crystal & space group & case & method & cell volume per atom [Å³/atom] \\
\hline
ordered Si0.5Ge0.25Sn0.25 & R3m & +2.4% uniaxial strain along [1-100] & DFT (LDA) & 24 \\
Sr3SiS & P3m1 & at 1 GPa & DFT-PBEsol & 31 \\